{"formula": "gas-phase dissociative electron attachment e⁻ + Me2SO → CH3SO + CH3⁻", "case": "parent molecule: dimethyl sulfoxide", "xc": "PBE0-D3(BJ)//ωB97X-D3(BJ)", "remark": "not checked against measurements", "thermochemical threshold at 0 K [eV]": 2.25}
{"formula": "gas-phase dissociative ionization e⁻ + Ti(NH2)3(NMe2) → Ti(NH2)3⁺ + NMe2 + 2 e⁻", "xc": "ωB97M-V//ωB97X-D3(BJ)", "remark": "not checked against measurements", "thermochemical threshold at 0 K [eV]": 9.53}
{"formula": "gas-phase dissociative ionization e⁻ + PO(OMe)2 → P(OMe)2 + O⁺ + 2 e⁻", "xc": "CCSD(T)//ωB97X-D3(BJ)", "remark": "not checked against measurements", "thermochemical threshold at 0 K [eV]": 18.88}
{"formula": "gas-phase ion-pair formation e⁻ + SeCl(OMe) → SeCl⁻ + OCH3⁺ (rearranged) + e⁻", "xc": "r2SCAN-D4//ωB97X-D3(BJ)", "remark": "not checked against measurements", "thermochemical threshold at 0 K [eV]": 7.28}
{"formula": "reaction MoOCl2(g) + e⁻ → MoOCl⁻(g) + Cl(g)", "xc": "ωB97M-V//ωB97X-D3(BJ)", "remark": "not checked against measurements; a ground state's spin is unsure", "thermochemical threshold at 0 K [eV]": 2.88}
{"formula": "Br⁻ formation from gaseous SiOClBr by electron-induced ion-pair dissociation, leaving SiOCl⁺", "xc": "B2GP-PLYP-D3(BJ)//ωB97X-D3(BJ)", "remark": "not checked against measurements", "thermochemical threshold at 0 K [eV]": 9.58}
{"formula": "the gas-phase dissociative electron attachment e⁻ + ScCl2(OMe) → ScCl2⁻ + OCH3", "xc": "r2SCAN-D4//ωB97X-D3(BJ)", "remark": "not checked against measurements", "thermochemical threshold at 0 K [eV]": 3.55}
{"formula": "gas-phase dissociative electron attachment e⁻ + InMe2Ph → InMePh⁻ + CH3", "xc": "PBE0-D3(BJ)//ωB97X-D3(BJ)", "remark": "not checked against measurements", "thermochemical threshold at 0 K [eV]": 1.19}
{"formula": "the gas-phase dissociative ionization e⁻ + ZnEt2(thf) → ZnEt(thf) + C2H5⁺ + 2 e⁻", "case": "thf: tetrahydrofuran", "xc": "ωB97M-V//ωB97X-D3(BJ)", "remark": "not checked against measurements", "thermochemical threshold at 0 K [eV]": 10.94}
{"formula": "gas-phase ion-pair formation e⁻ + ScEtCl2 → ScEtCl⁺ (rearranged) + Cl⁻ + e⁻", "xc": "CCSD(T)//ωB97X-D3(BJ)", "remark": "not checked against measurements", "thermochemical threshold at 0 K [eV]": 8.11}
{"formula": "reaction SnBrI3(g) + e⁻ → SnBrI2⁻(g) + I(g)", "xc": "B2GP-PLYP-D3(BJ)//ωB97X-D3(BJ)", "remark": "not checked against measurements", "thermochemical threshold at 0 K [eV]": -1.61}
{"formula": "gas-phase dissociative electron attachment e⁻ + MoCpCl(CO)2 → MoCp(CO)2 + Cl⁻", "xc": "PBE0-D3(BJ)//ωB97X-D3(BJ)", "remark": "not checked against measurements; a ground state's spin is unsure", "thermochemical threshold at 0 K [eV]": 0.38}